{"compound": "TaRu3", "space_group": "I4/mmm, no. 139", "method": "r²SCAN", "calculated band gap with spin-orbit coupling [eV]": 0.00}